Calculated properties

In the lab, Ag (Fm-3m) shows a C44 of 46.1 GPa (fcc, 298 K). According to PBE, fcc Ag has a C44 of 41.56 GPa.

At the GFN1-xTB (tight binding) level, In₃PAs₂ (P3m1) shows a Hill-averaged shear modulus G_H of 15.94 GPa, a Young's modulus E in the Hill approximation of 43.77 GPa, a C11 of 81.59 GPa, a C12 of 48.20 GPa, a C13 of 41.66 GPa and a C33 of 91.20 GPa.

According to SCAN, Al4SbAs3 (P-43m) has a harmonic average of the effective mass of holes over crystal directions of 0.219 mₑ.

At the PBEsol level, CdZn₂O₃ (P6₃mc) (+1.6% uniaxial strain along [0001]) shows an E_strained − E_unstrained of 1.397 meV atom⁻¹ and an axial stress under uniaxial loading (tensile positive) of 2.227 GPa.